First-principles data

Within HSE06, an In-for-Tl substitution in Br4Cl2TeTl2 in C2/m (site fraction 1/8) (remark: doubtful: it includes the strain energy of another functional's geometry) is found to have an energy of substitution of 0.52 eV.
A Sn-for-Ge substitution (site 2 of 3) in Ge3Sb2SeTe5 in P1 (site fraction 1/9) was studied in LDA (remark: doubtful: it includes the strain energy of another functional's geometry), where its energy of substitution equals -0.31 eV.
A N-for-C substitution in CMgTi2 in R3m (site fraction 1/7) was studied in r²SCAN+D3(BJ), where its energy of substitution equals -2.12 eV.
A Sb-for-Se substitution in Ag2GaInSe2Te2 in C2 (site fraction 1/8) was studied in LDA (remark: doubtful: it includes the strain energy of another functional's geometry), where its energy of substitution equals 1.31 eV.
Within r²SCAN, W substituting for Pt in VPt3 in Pm-3m (1 in 24) is found to have an energy of substitution of 0.75 eV.
Within PBEsol, a Hg-for-Ga substitution (site 2 of 3) in Al5As7Ga3Sb in Cm (site fraction 1/6) is found to have an energy of substitution of 1.44 eV.
A Pd-for-Ru substitution in RuSn2 in I4/mcm (site fraction 1/8) was studied in r²SCAN+SOC (remark: doubtful: it includes the strain energy of another functional's geometry), where its energy of substitution equals -0.88 eV.
An Ir-for-Ca substitution in K2NiF4-type dicalcium silicate (site fraction 1/10) was studied in HSE06 (remark: doubtful: it includes the strain energy of another functional's geometry), where its energy of substitution equals 8.45 eV.
A Fe-for-Ti substitution in L21 AlCu2Ti (site fraction 1/8) was studied in LDA (remark: doubtful: it includes the strain energy of another functional's geometry), where its energy of substitution equals 1.63 eV.
Within HSE06, an As-for-Se substitution (next to 4 Zn) in HgSeTe2Zn2 in P3m1 (site fraction 1/6) is found to have an energy of substitution of 2.10 eV.
Within PBEsol, a P-for-C substitution in CScSnZr in P-6m2 (site fraction 1/8) is found to have an energy of substitution of -0.57 eV.
Within r²SCAN+rVV10, a Be-for-Ni substitution in L12 GeNi3 (site fraction 1/24) (remark: doubtful: it includes the strain energy of another functional's geometry) is found to have an energy of substitution of -0.14 eV.
Within MS0, a Pb-for-In substitution (3-fold site) in In2S (indium(I) sulfide) in R-3m (site fraction 1/16) (remark: doubtful: it includes the strain energy of another functional's geometry) is found to have an energy of substitution of 0.45 eV.
Within PET-OMat-S+D3(BJ) (machine-learned potential), a Hg-for-Cd substitution in CdTe3Zn2 in Cc (site fraction 1/6) is found to have an energy of substitution of 0.55 eV.
A Mg-for-Ag substitution in AgGaTe2 (silver gallium telluride) in P-4m2 (site fraction 1/8) was studied in BEEF-vdW, where its energy of substitution equals -1.07 eV.
Within PET-OMat-S (machine-learned potential), Mn substituting for Fe (8-fold site) in Fe5Al6 in C2/m (1 in 15) is found to have an energy of substitution of 0.33 eV.
An Al-for-Si substitution in CaRh2Si2 in I4/mmm (site fraction 1/10) was studied in r²SCAN, where its energy of substitution equals 0.50 eV.
Within HSE06, a Te-for-Bi substitution in BiHInRb in R3m (site fraction 1/8) (remark: doubtful: it includes the strain energy of another functional's geometry) is found to have an energy of substitution of -0.34 eV.
Within r²SCAN+rVV10, an Y-for-Zr substitution (14-fold site) in Pt5Zr3 in P4/mmm (site fraction 1/12) (remark: doubtful) is found to have an energy of substitution of 0.17 eV.
Within PBEsol, a Cu-for-Sn substitution in NaCl-type tin monoselenide (site fraction 1/16) (remark: doubtful) is found to have an energy of substitution of 0.94 eV.
Within LDA, substitutional Si (site 1 of 2) in C (carbon) in R-3m (site fraction 1/64) (remark: doubtful: it includes the strain energy of another functional's geometry) is found to have an energy of substitution of 3.89 eV.
Mo substituting for Sn in L12 Pt3Sn in Pm-3m (1 in 8) was studied in HSE06, where its energy of substitution equals 1.54 eV.
Within PBEsol, I substituting for Se in Rh2AgSe4 in I41/amd (1 in 16) is found to have an energy of substitution of 0.16 eV.
A La-for-Sc substitution (12-fold site) in AsSc3Te in P2_1/m (site fraction 1/18) was studied in PET-MAD-S 1.6 (machine-learned potential), where its energy of substitution equals -0.29 eV.